With G0W0@ωB97X-D3(BJ)//ωB97X-D3(BJ), we obtain for gaseous Ga(tBu)3 (name: tris(tert-butyl)gallium) (remark: not checked against measurements) a binding energy of occupied level 14 (counted from the highest, with levels of like energy grouped) of 22.0 eV, a binding energy of occupied level 15 (counted from the highest, with levels of like energy grouped) of 24.6 eV, a binding energy of occupied level 16 (counted from the highest, with levels of like energy grouped) of 25.0 eV, a binding energy of occupied level 17 (counted from the highest, with levels of like energy grouped) of 25.0 eV and a binding energy of occupied level 18 (counted from the highest, with levels of like energy grouped) of 25.2 eV.
Calculations on a surface O atom (bonded to O and 3 Mg; 1.0 Å below the adsorbate-free surface's top heavy atom) beside reacted XeF2 (split into Xe (with no bond to the surface) and 2 × F (on Mg)) on pristine MgO (100) facet (coverage = 0.71/nm2) with r²SCAN+rVV10 (remark: other products may be lower) yield a bond length O-O of 1.49 Å, a shortest bond length O-Mg of 1.93 Å and a longest bond length O-Mg of 2.38 Å.
Calculations on a N–N defect pair (N_O–N_O) in anatase (TiO₂) (charge +1, spin 1/2, about Cs symmetry, nucleus: Ti with 4 O at 1.84 to 1.93 Å and 2 N at 1.90 to 2.23 Å, 2.23 Å from the atom with the most spin) with DD-PBE0 on HSE06 geometries (remark: hardly checked against measurements for such a metal; this charge is never the stable one; much of the isotropic part may be the PAW potential's error; the orbital term is left out, and may be large) yield an isotropic ⁴⁷Ti hyperfine coupling a of 2.70 MHz.
With PBEsol on HSE06 geometries, we obtain for a Zr–vacancy defect pair (Zr_Al–V_N) in wurtzite AlN (charge -1, spin 1/2, about Cs symmetry, nucleus: Al with 3 N at 1.91 to 1.95 Å, 2.75 Å from the atom with the most spin) (remark: the isotropic part lacks core polarization) an isotropic ²⁷Al hyperfine coupling a of -28.6 MHz and an axial ²⁷Al hyperfine coupling b (A∥ = a + 2b) of -2.11 MHz.
Calculations on the recoil ejection of O from the surface of initially bare cubic TaN(100), then modified (N replaced by O: 5.2 per nm²) (topmost O, bonded to 2 Ta atoms of the slab, initial velocity along the outward normal, 0.77 nm² supercell, T = 0 K) with r2SCAN (remark: not checked against measurements; r2SCAN probably overstates the slab's magnetism) yield a frozen-atom removal energy (to take neutral O far away with every atom frozen) of 8.25 eV.
With r2SCAN, we obtain for Si-site Ni impurity at the Lomer edge dislocation with C core in SiC in F4̄3m (Burgers vector 1/2⟨110⟩, line along ⟨110⟩, glide plane (001), core structure: 5/7 ring, one defect per 12.3 Å of line) (remark: the crystal between the cell's cores is strongly sheared) a distance from Ni to its nearest atom (at the core, charge -1) of 2.04 Å, a Löwdin charge of Ni (at the core, charge -1) of 1.10 e, a Hirshfeld moment of Ni (at the core, charge -1) of 1.65 μB, a distance of its best site from the core's centre (charge -1) of 3.1 Å and an excess Voronoi volume of its best site in the clean core (charge -1) of 19.8 %.
With HSE06, we obtain for a substitutional Co impurity at the B site (Co_B) in Al₇BN₈ in Cm (ordered alloy) (remark: this method missed its lab check on levels) an emission width at 300 K (electron capture at charge 0) of 0.60 eV.
Calculations on a dangling bond on a Ga atom bonded to three N, with F added, near the interface of HfO₂ on GaN(0001) (interface 1 (HfO₂ on Ga-polar GaN(0001)), 0.7 Å into the GaN) with r2SCAN (remark: one site in one model; the site was built around H, so may be tight; a lower structure may be missing; the passivant also bonds to other atoms; not checked against measurements) yield a passivation reaction energy (negative if exothermic) exchanging atoms with F2 molecules (Fermi level at mid-gap of GaN) of -4.09 eV and a passivation reaction energy (negative if exothermic) from HF, releasing 1/2 H2 (Fermi level at mid-gap of GaN) of -1.27 eV.
With LDA, we obtain for a perovskite BaZrO₃ supercell of 8 formula units with 1 Zr vacancy and 2 O vacancies (0 K clamped monodomain response, lowest-energy atomic arrangement found, zero-stress geometry in Pm, axes apc ≤ bpc ≤ cpc) (remark: the same calculation in r2SCAN+rVV10 missed its lab check; the cell is polar, so this may be a frozen ferroelectric's response) a mean static permittivity of 47.6, a static permittivity along a of 54.8, a static permittivity along b of 54.1 and a static permittivity along c of 34.0.
With r2SCAN, we obtain for a Ga dangling bond (backed by two As and one O) near the interface of Al2O3 on cation-terminated In0.5Ga0.5As(001) (0.5 Å into the In0.5Ga0.5As from interface 1, the upper cation-terminated (001) face of In0.5Ga0.5As against Al2O3, total charge 0, reaction: Ga-H + HCl → Ga-Cl + H2) (remark: one path at one site in one model; not checked against measurements) a reaction energy from separated reactants to separated products of -1.06 eV.
Calculations on cyclo[CH(SiCl₂)CHCHCHCH](ads) → Cp(ads) + SiCl₂(ads) on tetragonal MoSi₂(110) with Mo/Si termination with rev-vdW-DF2 (remark: this method missed its lab check) yield an activation barrier from the adsorbed reactant of 1.17 eV.
Calculations on H_i at the Si₃N₄/Al₀.₂₅Ga₀.₇₅N interface for both polarities of Al₀.₂₅Ga₀.₇₅N (2.0 Å into the amorphous Si3N4 from interface 2, the N face, (000-1), of Al0.25Ga0.75N against Si3N4, bonded to 1 N at charge +1, bonded to 1 N at charge -1) with HSE06 (remark: one site in one model; includes a wider rearrangement of the stack; the defect moves or rebonds away from this site; the H stays a proton, with its electrons on the stack's own atoms; not converged with the cell's size; this method missed its lab check; includes rebonding) yield a mass-weighted displacement ΔQ between the charge states (+1/-1) of 10.9 amu^½ Å.
Calculations on an antiparallel bilayer of Bi2Se3 sliding from AbCaB CbAcB to AbCaB AcBaC stacking (atomic planes listed from the bottom, A/B/C for anions and a/b/c for cations) with HSE06-D3(BJ) on r²SCAN+rVV10 geometries (remark: not checked against measurements; rough at this method's coarser settings) yield a change in the electrostatic potential step (vacuum above minus below) of -11.3 mV and a switchable 2D polarization (half the magnitude of the change in the vertical dipole per area) of 0.050 pC/m.
Calculations on gaseous Fe(CO)4(SMe2) (name: tetracarbonyl(dimethyl sulfide)iron) with binary-encounter-Bethe (BEB) theory on G0W0 levels//ωB97X-D3(BJ) (remark: not checked against measurements) yield an electron-impact ionization rate coefficient (Maxwellian electrons, kT = 2 eV) of 8.4e-16 m³/s, an electron-impact ionization rate coefficient (Maxwellian electrons, kT = 3 eV) of 5.2e-15 m³/s, an electron-impact ionization rate coefficient (Maxwellian electrons, kT = 5 eV) of 3e-14 m³/s and an electron-impact ionization rate coefficient (Maxwellian electrons, kT = 10 eV) of 1.6e-13 m³/s.
With ωB97M-V with measured sublimation enthalpies, we obtain for the reaction Ir(CH2CHCHCH2)Cp(g) + 1/2 CH3CH(CH3)OH(g) → Ir(s) + CpH(g) + CH2CHCHCH2(g) + 1/2 CH3C(CH3)O(g) (remark: this method missed its lab check) a reaction enthalpy at 298 K of 0.05 eV.
With r²SCAN with semicore states, we obtain for an O atom (bonded to 1 In, 2 Ga and 1 Zn at 1.89 to 2.27 Å) in In-Ga-Zn oxide (amorphous, 1:4:1 metal atomic ratio) (defect-free, melt-quenched sample 5) (remark: such values missed their lab check; a learned potential made the glass) a quadrupole coupling C_Q of ¹⁷O of -1.73 MHz.
With r²SCAN with HSE06 band edges, we obtain for a substitutional Mo impurity at the Zr site (Mo_Zr) in antiferroelectric PbZrO₃ a zero phonon line (hole capture at charge +1) of 2.23 eV, a relaxation energy (hole capture at charge +1) of 0.90 eV, a mean phonon energy (hole capture at charge +1) of 73 meV, a classical barrier to nonradiative capture (hole capture at charge +1) of 0.50 eV and an emission width at 300 K (hole capture at charge +1) of 0.64 eV.
With r2SCAN, we obtain for O at an interstitial site in amorphous In-Ga-Zn oxide (In:Ga:Zn = 3:2:1 at. ratio) (charge -1, with O bonded to Ga at 1.89 Å, Zn at 1.96 Å, In at 2.17 Å) (remark: a learned potential made the glass) a Bader charge of that O of -1.14 e.
Calculations on the etch step *AlBr + HBr(g) → *AlBr-Br + H (on 1 O), where Br is shared with Al (HBr splitting its H-Br bond; once the site has reacted with 1 HBr) on bare (11̄02)-oriented α-Al₂O₃ surface (in-plane cell area of 1.22 nm²) with r²SCAN+rVV10 (remark: charges from the smooth valence density) yield a total Bader charge of the atoms that came from the gas (after the step, with any gaseous product gone) of -0.11 e.
With PBEsol ΔSCF on r²SCAN+rVV10 geometries, we obtain for an F atom (bonded to Cl; F-Cl 1.70 Å) of intact adsorbed ClF3 on amorphous HfO₂ surface with F at an areal density of 6.7 atoms/nm² (coverage = 0.84/nm2) (remark: not checked against measurements; one small patch, and a learned potential made the glass; the surface is metastable, as it has a lower form; partly dissociated, with a bond stretched by over 18%; at best metastable, as a reacted form is lower; less sure, as electrons probably drifted into a level that the hole pulls down) a core-level F 1s binding-energy shift (relative to F bonded to Cl in gaseous ClF3, 1.61 Å from its heavy neighbour) of -4.18 eV.
With r²SCAN on HSE06 geometries, we obtain for Os on Ti's site in tetragonal SrTiO3 in I4/mcm (charge +1, spin 3/2, about C1 symmetry, nucleus: Ti with 6 O at 1.87 to 2.04 Å, 3.93 Å from the atom with the most spin, mean of 3 alike) (remark: hardly checked against measurements for such a metal; some of the distortion may be the host's own; in a test radical the isotropic part was over 25% off the all-electron value) an isotropic ⁴⁷Ti hyperfine coupling a of 0.67 MHz and an axial ⁴⁷Ti hyperfine coupling b (A∥ = a + 2b) of -0.08 MHz.
With HSE06 on r²SCAN geometries, we obtain for cadmium replacing silicon at the Shockley partial of 30° character in Si in Fd3̄m (Burgers vector 1/6⟨112⟩, line along ⟨110⟩, glide plane (111), core structure: glide set, with its core atoms paired along the line, one defect per 15.4 Å of line) (remark: the same calculation in r2SCAN missed its lab check) a binding energy to the dislocation (positive if they attract, Fermi level at mid-gap, charge 0 at the core and -1 in the bulk) of 1.19 eV, a binding energy to the dislocation (positive if they attract, charge 0) of 1.30 eV and a binding energy to the dislocation (positive if they attract, charge -1) of 0.98 eV.
Calculations on the product complex for the gas-phase ligand-exchange reaction TiF₄ + SnCl₄ → TiClF₃ + SnCl₃F (singlet state) with ωB97X-D3(BJ) yield an entropy at 298 K and 1 bar relative to the separated reactants of -139.0 J/(mol K), a F-Sn distance (additional bond between the two reactants) of 2.35 Å, a F-Sn Mayer bond order (additional bond between the two reactants) of 0.22 and a total Hirshfeld charge on the first reactant's atoms of -0.14 e.
Calculations on W on Ge's site in diamond-cubic Ge in Fd-3m (at the measured lattice, charge 0, spin 1, about Td symmetry, nucleus: Ge with 3 Ge at 2.45 Å and 1 W at 2.48 Å, 2.48 Å from the atom with the most spin, mean of 4 alike) with HSE06 yield a net spin on the atom (in its Voronoi cell) of 0.003 electrons, a net s spin on the atom (in its PAW sphere) of -0.010 electrons, a net p spin on the atom (in its PAW sphere) of -0.037 electrons and a net d spin on the atom (in its PAW sphere) of 0.014 electrons.
With RPBE//rev-vdW-DF2, we obtain for the reaction Al(CH3)3* → Al(CH3)2* + CH3* on Al-terminated γ-TiAl(110) precovered with 8.8 Cl per nm² (A = 1.37 nm²) (remark: the layer has a lower arrangement that the search missed; the surface itself rearranges; counts from the reactant's rearranged layer; the search may have missed a lower arrangement of the layer; may include a further rebuilding of the surface; the layer is metastable; it binds differently on the clean surface) an energy of the transition state less that on the clean surface, both relative to the gas of 0.91 eV.
Calculations on the ligand transfer O* + SOBr2 → O-SOBr* + Br*, which hands Br to a top Mo atom (originally bonded to 6 O) on bare α-MoO3(010) (1.29 nm² cell) with RPBE//r²SCAN+rVV10 (remark: not checked against measurements; the slab may be too thin) yield an adsorption energy before reaction (negative if bound) of 0.35 eV and a reaction energy (from the separated reactants to the product) of 2.13 eV.
Calculations on hydrogen-occupied oxygen vacancy (one H) in a-In-Al-Zn-O, metal atomic ratio In:Al:Zn = 3:1:2 (site mean) with HSE06 (remark: a learned potential made the glass; not checked against measurements; in r2SCAN it would probably ionise first at some sites) yield a lowest single-hop barrier (charge +1, H moves among the metals) of 1.35 eV and a lowest single-hop barrier (charge +1, from H on metal to a hydroxyl) of 1.00 eV.
With r²SCAN ΔSCF on HSE06 geometries, we obtain for an O atom (bonded to 3 Al at 1.80 to 1.90 Å; 1.9 Å from the defect's centre; 3.8 Å into the amorphous Al2O3 from the interface) at an O vacancy (charge +2; 5.1 Å into the amorphous Al2O3 from the interface) in a stack of amorphous Al₂O₃/amorphous InGaZn₄O₇ heterostructure (remark: atoms' shifts narrowly missed their lab check; one small model of the interface; includes a wider rearrangement of the stack) a core-level O 1s binding-energy shift (relative to the mean line inside the amorphous Al2O3 without the defect) of 2.02 eV.
With r2SCAN, we obtain for Mg on Ge's site in alpha-quartz GeO2 in P3121 (net spin 4 μB at charge +2 and 3 μB at charge +1, in a metastable form at charge +1) (remark: it has rearranged away from the named sites; the same atoms are lower as another defect; the spin is unsure; one charge would lose its carrier to a band; one vibration describes it poorly; such values missed their lab check) an effective phonon energy (charge +2, along the +2/+1 configuration coordinate) of 28 meV, a Huang Rhys factor (charge +1, from the geometry of charge +2) of 30, an effective phonon energy (charge +1, along the +2/+1 configuration coordinate) of 32 meV and an emission width at 0 K (electron capture at charge +2) of 0.40 eV.
With HSE06 on r²SCAN geometries, we obtain for an O atom (bonded to 3 In and 1 Ga; 2.65 Å from the defect) at an O vacancy with one H 2.2 Å away (charge -1; as H on metal; the missing O was bonded to 4 In; the metals nearest to the vacant site are In at 1.8 Å, In at 2.0 Å, In at 2.4 Å, In at 2.6 Å and In at 3.7 Å) in In-Ga-Zn oxide (amorphous, 3:1:1 metal atomic ratio) (remark: such values missed their lab check; a learned potential made the glass; it may ionize in a larger cell; metals trap two of the electrons, and in HSE06 such forms are almost never as stable as charge +1; the sign means little, as η is near 1) a quadrupole coupling C_Q of ¹⁷O of 2.49 MHz.
Calculations on a Ga atom (bonded to 4 O; 2.66 Å from the defect) at an O vacancy (charge +2; the missing O was bonded to 3 Ga; nearest metals Ga at 2.4 Å, Ga at 2.5 Å, Ga at 2.7 Å, Ga at 3.1 Å and Ga at 3.7 Å) in amorphous Ga₂O₃ (a-Ga₂O₃) with LAK on r²SCAN geometries (remark: such values missed their lab check; a learned potential made the glass; includes a lasting rearrangement of the glass) yield a quadrupole coupling C_Q of ⁷¹Ga of -13.7 MHz.
With r2SCAN, we obtain for an O atom (bonded to 1 Ga and 2 Zn; to 1 Ga and 3 Zn without the defect; 2.78 Å from the defect) at interstitial H (charge -1; as H on metal; nearest metals Zn at 1.6 Å, Ga at 1.7 Å, Ga at 3.1 Å, Zn at 3.2 Å and Zn at 3.4 Å) in amorphous Ga-Zn oxide (Ga:Zn = 1:5) (remark: not checked against measurements; a learned potential made the glass; usually not the lowest form at this charge; without the cell's charged background, about 0.2 eV higher per unit of positive charge; with the core hole its sign may differ) an initial-state O 1s binding-energy shift (relative to its element's mean in the defect-free film) of -0.32 eV and an initial-state O 1s binding-energy shift (relative to the same atom without the defect) of -0.54 eV.